We ran r2SCAN+SOC on S4 Te2 V1 Zr2 (space group No. 8) and found that its DOS within ~0.2 eV of E$_{F}$ is 0.391 states/eV per atom, its max. atomic spin moment m$_{s}$ is 1.513 μ_B and its magnitude of the largest atomic orbital magnetic moment is 0.021 μ_B.
When the Fe-Pt-Ga compound FePt$_{2}$Ga (space group No. 139) (uniaxial strain ε = +1% along [001]) is calculated with DFT (r2SCAN), the DOS within ~0.2 eV of E$_{F}$ is 0.338 states/eV per atom, the ⟨v$_{F}$⟩ is 6.435 10⁵ m/s, the near-E$_{F}$ spin polarization is -35.40 % and the max. atomic spin moment m$_{s}$ is 3.127 μ_B.
When iron cobalt silicide (Fe$_{3}$CoSi$_{4}$) (space group No. 146) ((0001) biaxial strain, ε = +3.6%) is calculated with hybrid DFT (HSE06), the DOS within ~0.2 eV of E$_{F}$ is 0.209 states/eV per atom, the near-E$_{F}$ spin polarization is 27.41 % and the max. atomic spin moment m$_{s}$ is 1.938 μ_B.
We ran r2SCAN+SOC on the Au-In compound AuIn$_{2}$ (space group No. 225) ([001]–[110] shear strain: +5.4%) (remark: doubtful: the k-mesh, or the interpolation on it, may be too coarse) and found that its DOS within ~0.2 eV of E$_{F}$ is 0.330 states/eV per atom and its ⟨v$_{F}$⟩ is 11.17 10⁵ m/s.
When Co4 Ge1 Mn2 Si1 (space group No. 123) is calculated with DFT-PBEsol, the DOS within ~0.2 eV of E$_{F}$ is 0.306 states/eV per atom, the near-E$_{F}$ spin polarization is 97.70 % and the max. atomic spin moment m$_{s}$ is 3.045 μ_B.
When As1 P1 Zn1 (space group No. 5) (in the HgAsP lattice) is calculated with BEEF-vdW (remark: doubtful), the DOS within ~0.2 eV of E$_{F}$ is 0.314 states/eV per atom.
When copper indium antimonide (Cu$_{3}$In$_{2}$Sb) (space group No. 123) is calculated with DFT (LDA), the DOS within ~0.2 eV of E$_{F}$ is 0.336 states/eV per atom.
When Fe3Pd4 (space group C2/m) is calculated with DFT (r2SCAN), the DOS within ~0.2 eV of E$_{F}$ is 0.567 states/eV per atom, the near-E$_{F}$ spin polarization is -57.52 %, the G$_{VRH}$ is 51.29 GPa, the E$_{VRH}$ is 140.2 GPa, the max. atomic spin moment m$_{s}$ is 3.302 μ_B and the Poisson's ratio (Voigt–Reuss–Hill average) is 0.367.